optB88-vdW//r²SCAN+rVV10 run on a-SiO2 with a surface OH coverage of 4.1 per nm², reaction O-H* + Ta(NMe2)5 → O-Ta(NMe2)4* + HNMe2 (Ta(NMe2)5 = pentakis(dimethylamido)tantalum) at a full inhibitor layer of (dimethylamino)trimethylsilane (bound by SiMe3(NMe2) + H* → SiC3H9* + C2H7N; 2.8 per nm²), surface cell area 1.45 nm² (remark: not checked against measurements; a higher saddle may lie on the way; one patch of a glass that a learned potential made; the slab has a lower form) finished: apparent barrier (transition state vs. separated reactants) = 2.22 eV, energy barrier with respect to the adsorbed state = 3.16 eV, increase in TS energy caused by the inhibitor, relative to the uninhibited surface, each at its best site = 3.68 eV